Computed values

3R β-CuCNS, substitutional Mn impurity at the Cu site, 1 in every 8 substituted by r²SCAN → net spin magnetisation per cell 4 Bohr magnetons, largest atomic spin magnetic moment 3.698 Bohr magnetons
MgCdB4 in Pmmm, orthorhombic by r²SCAN (remark: doubtful) → ΔH_mix relative to MgB2 (P6/mmm) and CdB2 (P6/mmm) 17.00 meV/atom
Sc3Pd2Al3Si in P31m, trigonal, substitutional Au impurity at the Pd site, 1 in every 12 substituted by HSE (remark: doubtful: it includes the strain energy of another functional's geometry) → substitution energy 0.72 eV
ZrTiPdIn(110) surface in P4mm, tetragonal, 6.4 Å slab by r²SCAN → E_vac − EF 4.08 eV